At the r²SCAN level, Tb5Ge3C (P63/mcm) shows an ε2^inter(0.5 eV) of 25, an ε2^inter(0.75 eV) of 17, an ε2^inter(1 eV) of 27, an ε2^inter(1.25 eV) of 23, an ε2^inter(1.5 eV) of 15 and an ε2^inter(2 eV) of 13. According to r²SCAN, RhPt8Ga6 (R-3) has an ε2^inter(3 eV) of 11 and an ε2^inter(5 eV) of 7.5. At the r²SCAN level, SrRhZn2 (Cmcm) shows an ε2^inter(0.5 eV) of 46, an ε2^inter(0.75 eV) of 31, an ε2^inter(1 eV) of 29, an ε2^inter(1.25 eV) of 20, an ε2^inter(1.5 eV) of 24 and an ε2^inter(2 eV) of 15. According to r²SCAN, Cu2HfAl (P63/mmc) has an ε2^inter(3 eV) of 15 and an ε2^inter(5 eV) of 11. At the r²SCAN level, Zr3NiP2 (Pnma) shows an ε2^inter(3 eV) of 13 and an ε2^inter(5 eV) of 11. At the r²SCAN level, CaPdCuZn (R3m) shows an ε2^inter(3 eV) of 5.2 and an ε2^inter(5 eV) of 4.2. According to r²SCAN, YSbS (P4/nmm) has an ε2^inter(0.5 eV) of 0.71, an ε2^inter(0.75 eV) of 0.73, an ε2^inter(1 eV) of 2.0, an ε2^inter(1.25 eV) of 5.3, an ε2^inter(1.5 eV) of 13 and an ε2^inter(2 eV) of 6.0. At the r²SCAN level, Pd9Ga2Sn (P4/mmm) shows an ε2^inter(3 eV) of 13 and an ε2^inter(5 eV) of 5.2. At the r²SCAN level, Ca2Al3Ge (R-3m) shows an ε2^inter(0.5 eV) of 44, an ε2^inter(0.75 eV) of 45, an ε2^inter(1 eV) of 33, an ε2^inter(1.25 eV) of 37, an ε2^inter(1.5 eV) of 37 and an ε2^inter(2 eV) of 19. According to r²SCAN, VMn3Rh4 (Pmmm) has an ε2^inter(3 eV) of 16 and an ε2^inter(5 eV) of 9.5. At the r²SCAN level, ScHf2NbC4 (P2/m) shows an ε2^inter(3 eV) of 13 and an ε2^inter(5 eV) of 10. At the r²SCAN level, Ca2Cu4AuAs3 (P-4m2) shows an ε2^inter(0.5 eV) of 35, an ε2^inter(0.75 eV) of 21, an ε2^inter(1 eV) of 16, an ε2^inter(1.25 eV) of 19, an ε2^inter(1.5 eV) of 18 and an ε2^inter(2 eV) of 14. According to r2SCAN+rVV10, La4SiPTe2 (P2/m) has an ε2^inter(3 eV) of 8.5 and an ε2^inter(5 eV) of 8.6. At the r²SCAN level, CuTaS2 (P63/mmc) shows an ε2^inter(3 eV) of 6.5 and an ε2^inter(5 eV) of 8.9. At the r²SCAN level, CrPt8 (I4/mmm) shows an ε2^inter(3 eV) of 15 and an ε2^inter(5 eV) of 4.8. At the r²SCAN level, AcRhSbO (P4/nmm) shows an ε2^inter(0.5 eV) of 7.2, an ε2^inter(0.75 eV) of 7.6, an ε2^inter(1 eV) of 7.7, an ε2^inter(1.25 eV) of 3.1, an ε2^inter(1.5 eV) of 2.5 and an ε2^inter(2 eV) of 13. According to r²SCAN, Ca6SbO8 (Fm-3m) has an ε2^inter(0.5 eV) of 0.00, an ε2^inter(0.75 eV) of 0.00, an ε2^inter(1 eV) of 0.00, an ε2^inter(1.25 eV) of 0.00, an ε2^inter(1.5 eV) of 0.00 and an ε2^inter(2 eV) of 0.36. According to r²SCAN, Sc4SiS2 (Cmcm) has an ε2^inter(3 eV) of 9.6 and an ε2^inter(5 eV) of 7.0. According to r²SCAN, BaMgZn3 (P42/mmc) has an ε2^inter(3 eV) of 8.1 and an ε2^inter(5 eV) of 3.6. At the r²SCAN level, SrNiRhSb2 (P4/nmm) shows an ε2^inter(0.5 eV) of 51, an ε2^inter(0.75 eV) of 37, an ε2^inter(1 eV) of 29, an ε2^inter(1.25 eV) of 17, an ε2^inter(1.5 eV) of 11 and an ε2^inter(2 eV) of 8.1. According to r²SCAN, Mg4Pt7Si6 (Im-3m) has an ε2^inter(0.5 eV) of 16, an ε2^inter(0.75 eV) of 12, an ε2^inter(1 eV) of 11, an ε2^inter(1.25 eV) of 15, an ε2^inter(1.5 eV) of 21 and an ε2^inter(2 eV) of 26. At the r²SCAN level, Nb10Ge7 (P-31m) shows an ε2^inter(3 eV) of 16 and an ε2^inter(5 eV) of 13. At the r²SCAN level, CrMnFeGa (F-43m) shows an ε2^inter(0.5 eV) of 38, an ε2^inter(0.75 eV) of 45, an ε2^inter(1 eV) of 29, an ε2^inter(1.25 eV) of 12, an ε2^inter(1.5 eV) of 10 and an ε2^inter(2 eV) of 16. According to r²SCAN, Y4Pt3Cu (Pm) has an ε2^inter(0.5 eV) of 54, an ε2^inter(0.75 eV) of 50, an ε2^inter(1 eV) of 39, an ε2^inter(1.25 eV) of 26, an ε2^inter(1.5 eV) of 19 and an ε2^inter(2 eV) of 12. According to r²SCAN, ZrAgZn10 (Pmmm) has an ε2^inter(0.5 eV) of 47, an ε2^inter(0.75 eV) of 39, an ε2^inter(1 eV) of 35, an ε2^inter(1.25 eV) of 28, an ε2^inter(1.5 eV) of 26 and an ε2^inter(2 eV) of 24. At the r²SCAN level, LaScSi3 (Cmcm) shows an ε2^inter(0.5 eV) of 73, an ε2^inter(0.75 eV) of 46, an ε2^inter(1 eV) of 39, an ε2^inter(1.25 eV) of 31, an ε2^inter(1.5 eV) of 27 and an ε2^inter(2 eV) of 19. At the r²SCAN level, NaCl-type neptunium monophosphide shows an ε2^inter(3 eV) of 9.2 and an ε2^inter(5 eV) of 8.9. According to r²SCAN, TiVSb (I4/mmm) has an ε2^inter(3 eV) of 12 and an ε2^inter(5 eV) of 8.4. According to r2SCAN+rVV10, Cs3Ag2PdBr9 (P-3m1) has an ε2^inter(3 eV) of 0.73 and an ε2^inter(5 eV) of 1.3. At the r²SCAN level, NbWMo2 (Fm-3m) shows an ε2^inter(3 eV) of 22 and an ε2^inter(5 eV) of 22. At the r²SCAN level, Ba2Al3Si2 (C2/m) shows an ε2^inter(3 eV) of 17 and an ε2^inter(5 eV) of 6.3. At the r²SCAN level, Sc2Re3Al (P63/mmc) shows an ε2^inter(3 eV) of 20 and an ε2^inter(5 eV) of 9.2.